Calculated properties

Compound, Space group, System, Theory, Remark, Result
CH3OH* → CH2OH* + H* on Ru(0001) precovered with 2.9 CH2CHCH2/nm², -, surface cell area 1.02 nm², harmonic transition-state theory on RPBE//rev-vdW-DF2, -, "log10(k1/s⁻¹), forward step, T = 200 °C -2.1; log10(k1/s⁻¹), forward step, T = 300 °C 0.1; log10(k1/s⁻¹), forward step, T = 400 °C 1.7; log10 of the reverse rate constant in s⁻¹ at 300 °C, per site at unit coverages 5.8"
interstitial oxygen in amorphous indium gallium oxide (In:Ga = 2:1), -, mean value over the sites, HSE06 (relaxed in HSE06), a learned potential made the glass; not checked against measurements; it may sooner change its charge at most sites; a lower hop is often missed, "lowest single-hop barrier (charge 0, the O-O bond passes to another pair of O) 1.39 eV"
V, Im-3m, "interstitial Cl, under 1 bar of Cl2, if no compound forms", RPBE on rescaled r²SCAN geometries, "not checked against measurements; run without spin, though r2SCAN would give the crystal moments", log10 of the equilibrium concentration of dissolved Cl in atoms per host atom at 100 °C -24.7; log10 of the equilibrium concentration of dissolved Cl in atoms per host atom at 400 °C -15.8; log10 of the equilibrium concentration of dissolved Cl in atoms per host atom at 800 °C -11.6
hexagonal tantalum disilicide (TaSi2), P6222, "S diffusing interstitially, resting state: S_Si + kicked-out Si, values at the highest TS for 3D diffusion, S coordination: 4 Si + 2 Ta, off-lattice host Si", r2SCAN meta-GGA, -, "S vibrational energy ħω (lowest of three modes, frozen host lattice) 34 meV; S vibrational energy ħω (middle of three modes, frozen host lattice) 44 meV; highest S vibrational frequency ħω in the rigid-lattice approximation 54 meV"